DFT results

Formula, System, Functional, Remark, Result
interstitial oxygen in low-density amorphous InGaZnO₄ (5.24 g/cm³), "at a site where it rests at charge 0 as a peroxide ion, with O bonded to Ga at 1.89 Å, Zn at 2.11 Å, and O bonded to Ga at 1.93 Å, Zn at 2.18 Å", HSE06 (relaxed in HSE06), "a learned potential made the glass; not checked against measurements, and a related check on crystals missed; the RPA puts such levels lower in energy; one site in one model", transition level below conduction band (0/-2) 1.13 eV
amorphous SiO2 with 4.1 OH per nm², "tris(dimethylamino)silane adsorbed, 1.45 nm² cell, gas at 10 Pa", transition-state theory on optB88-vdW//r2SCAN+rVV10, not checked against measurements; one patch of a glass that a learned potential made; the slab has a lower form, "log10 of the equilibrium fractional coverage by the intact molecule, ignoring reactions (250 °C) -2.1"